formula & space group & theory & calculated E$_{gap}$ [eV] \\
\hline
Hg$_{2}$KS$_{4}$Tl & #23 & r²SCAN+rVV10 & 1.7 \\